{"formula": "SeF", "sg": "P1, triclinic", "xc": "r2SCAN+rVV10", "volume [Å^3/atom]": 20.4}
{"formula": "K2Sn(SO4)2", "sg": "R-3m", "xc": "r2SCAN", "E_form [eV/atom]": -1.78}